Simulation summary

Crystal; Space group; System; Theory; Remark; Result
In3Al5N6P2; P3m1; -; DFT-r2SCAN; -; average DOS within approximately ±0.4 eV of the Fermi level 0.053 states/eV per atom
monoclinic MoTa3As3P (010); #8; thickness t = 8.4 Å; DFT-PBEsol; -; surface energy γ 2.6 J/m²
hexagonal Al3GdC3; #194; neutral carbon antisite on the aluminum site (CAl) (3-fold site), relative to the pure elements, supercell of 42 atoms; DFT-HSE06; doubtful: it includes the strain energy of another functional's geometry; ΔE_f 4.7 eV
CaAu10Ag2; P-1; Zn substituting for Ag, 1 in 4; DFT-r2SCAN; -; "length of lattice vector a 5.599 angstrom; b 7.157 angstrom; c-axis length 7.266 angstrom; ⟨d_NN⟩ (dopant site, 10-fold coordination) 2.743 angstrom; lattice volume change on a per-atom basis -0.970 %"